Calculated properties

| formula | symmetry | system | method | remark | result |
|---|---|---|---|---|---|
| 4H-carborundum | P63mc | B_i center, 4H polytype, charge 0, spin 1/2, about Cs symmetry, nucleus: C with 1 B at 1.39 Å and 2 Si at 1.77 Å, with the most spin | DD-PBE0 on HSE06 geometries | this charge is never the stable one | isotropic HFCC for ¹³C 54.7 MHz; ¹³C anisotropic hyperfine parameter b (A∥ = a + 2b) 42.3 MHz; Voronoi spin population of the atom 0.434 electrons |
| cubic diamond (carbon) | - | N_C center, charge 0, spin 1/2, about C3v symmetry, nucleus: C with 4 C at 1.48 to 1.54 Å, 1.48 Å from the atom with the most spin, mean of 3 alike | DD-PBE0 on HSE06 geometries | - | isotropic HFCC for ¹³C -23.0 MHz; ¹³C anisotropic hyperfine parameter b (A∥ = a + 2b) 0.98 MHz; Voronoi spin population of the atom -0.002 electrons |
| α-aluminium oxide | - | Va_Al–C_Al center, charge +2, spin 2, about C1 symmetry, nucleus: C with 3 O at 1.28 to 1.29 Å, part of the defect, 6.49 Å from the atom with the most spin | r2SCAN on HSE06 geometries | the ground state is unsure; in a test radical the isotropic part was over 25% off the all-electron value | isotropic HFCC for ¹³C -0.02 MHz; ¹³C anisotropic hyperfine parameter b (A∥ = a + 2b) 0.20 MHz |
| β-Si3N4 | P63/m | C on Si's site next to O on N's site, charge 0, spin 1/2, on the N site with 3 Si at a mean 1.73 Å, about Cs symmetry, nucleus: C with 3 N at 1.44 to 1.46 Å, part of the defect and with the most spin | PBEsol on HSE06 geometries | - | isotropic HFCC for ¹³C 158 MHz; ¹³C anisotropic hyperfine parameter b (A∥ = a + 2b) 64.9 MHz; Voronoi spin population of the atom 0.565 electrons |
| m-hafnium dioxide | - | N_O–C_O center, charge +2, spin 1/2, on the O site with 3 Hf at a mean 2.08 Å and the O site with 3 Hf at a mean 2.08 Å, about C1 symmetry, nucleus: C with 1 N at 1.24 Å and 2 Hf at 2.27 to 2.38 Å, part of the defect and with the most spin | HSE06 | - | isotropic HFCC for ¹³C 19.2 MHz; ¹³C anisotropic hyperfine parameter b (A∥ = a + 2b) 40.5 MHz; Voronoi spin population of the atom 0.415 electrons; s-projected spin magnetization within the atom's PAW sphere 0.009 electrons; atomic p spin population ρ_p (PAW sphere) 0.200 electrons |